Compound	Space group	System	Theory	Remark	Result
TaSn<sub>2</sub>S<sub>3</sub>Se<sub>3</sub>	P3m1, No. 156	substitutional Te impurity at the Se site (site 1 of 3), substitution level 1/12	PET-OMAD-S (machine-learned potential)	doubtful: it includes the strain energy of another functional's geometry	substitutional energy 0.7 eV
VSiSb	P4/nmm, No. 129	-	PBEsol	-	ΔH<sub>f</sub> -0.4 eV/atom
Ag<sub>2</sub>HgSiSe<sub>3</sub>Te(010) surface	Cm, No. 8	16.7-Å-thick slab	mBEEF	-	theoretical band gap 1.0 eV
Bi<sub>2</sub>Sb<sub>2</sub>Se<sub>3</sub>Te<sub>3</sub>	P2/m, No. 10	-	rVV10	without LO-TO splitting	highest optical phonon frequency at Γ 162 1/cm
lutetium scandium iridium oxide (Lu<sub>5</sub>ScIrO<sub>12</sub>)	P1, No. 1	-	mBEEF	doubtful: it includes the strain energy of another functional's geometry	Sc<sub>6</sub>IrO<sub>12</sub>–Lu<sub>6</sub>IrO<sub>12</sub> mixing energy (R-3 endmembers as reference) 2.149 meV atom⁻¹
NiAgCu<sub>4</sub>Al<sub>2</sub> intermetallic	R3m, No. 160	(11-20) face, 8.3-Å-thick slab	r2SCAN	doubtful	average DOS within approximately ±0.2 eV of the Fermi level 0.382 states/eV per atom
In5AlP5Sb	P3m1	neutral In-on-P antisite (site 2 of 5), 48-atom cell, from the pure elements	LDA	doubtful: it includes the strain energy of another functional's geometry	E<sub>form</sub> 2.3 eV
ScTlGeCl6	P312	(11-20) surface, 13.4 Å film	LDA	-	EA 3.7 eV
Mg<sub>2</sub>Ta<sub>2</sub>Ir<sub>3</sub> intermetallic	R-3m, No. 166	substitutional Ru impurity at the Ir site (11-fold site), substitution level 1/12	r2SCAN	-	lattice parameter a 4.437 Å; unit-cell parameter c 21.64 Å; average distance from the dopant site to its 11 nearest neighbors 2.796 Å; relative change in mean atomic volume -0.184 %
lanthanum zinc silicide (LaZnSi)	I-4m2, No. 119	neutral La vacancy (next to 8 Si and 4 Zn), vs. pure elements, 30 atoms/cell	r2SCAN+SOC	doubtful: it includes the strain energy of another functional's geometry	E<sub>form</sub> 4.4 eV
ordered Hg<sub>0.2</sub>Zn<sub>0.8</sub>Te	I-4m2, No. 119	-	Stillinger-Weber (force field)	-	lowest optical phonon frequency at Γ (imaginary shown as negative) 35.97 1/cm
Hf<sub>2</sub>Ti<sub>2</sub>Al<sub>3</sub> intermetallic	Cmmm, No. 65	neutral Al vacancy, 28-atom supercell	HSE06	-	average DOS within approximately ±0.4 eV of the Fermi level 0.462 states/eV per atom
Ag<sub>5</sub>Al<sub>2</sub> intermetallic	P-1, No. 2	substitutional Ga impurity at the Al site, substitution level 1/8	PBEsol	-	substitutional energy 0.2 eV
chalcopyrite ZnSiP<sub>2</sub>	-	substitutional Hg impurity at the Zn site, substitution level 1/10	PET-OMat-S (machine-learned potential)	-	substitutional energy 1.2 eV
PtAg<sub>3</sub> intermetallic	Pm-3m, No. 221	-	r2SCAN	-	volume 17 Å3/atom
In<sub>2</sub>Sn<sub>5</sub> intermetallic	Immm, No. 71	(100) face, 8.5-Å-thick slab	GAM	doubtful: it includes the strain energy of another functional's geometry	surface energy σ 0.4 J/m²
V<sub>6</sub>MnIn intermetallic	Pm-3, No. 200	neutral In-on-Mn antisite defect, 32-atom supercell	r2SCAN+rVV10	-	average DOS within approximately ±0.4 eV of the Fermi level 0.976 states/eV per atom
Ca<sub>3</sub>RhCu intermetallic	P2<sub>1</sub>/m, No. 11	-	r2SCAN	-	average DOS within approximately ±0.4 eV of the Fermi level 0.418 states/eV per atom
La5NS4	R-3m	(11-20) surface, 7.9 Å film	PBEsol	-	WF 2.2 eV
Ba<sub>2</sub>Mg<sub>6</sub>In intermetallic	C2/m, No. 12	(100) face, 5.3-Å-thick slab	optB88-vdW	doubtful: it includes the strain energy of another functional's geometry	surface energy σ 0.5 J/m²
MoSi2-type Ti<sub>2</sub>Pd	-	substitutional La impurity at the Ti site, substitution level 1/18	r2SCAN	-	lattice parameter a 3.148 Å; unit-cell parameter c 9.980 Å; average distance from the dopant site to its 14 nearest neighbors 3.065 Å; relative change in mean atomic volume 3.514 %
Rb2PdH4	I4/mmm	-	HISS	-	theoretical band gap 4.3 eV
Cu<sub>2</sub>GeS<sub>3</sub>	Imm2, No. 44	substitutional B impurity at the Ge site, substitution level 1/5	r2SCAN+SOC	-	average DOS within approximately ±0.4 eV of the Fermi level 0.225 states/eV per atom
MgCd2Se3	Imm2	-	PET-OMat-S (machine-learned potential)	-	ΔH<sub>f</sub> -0.8 eV/atom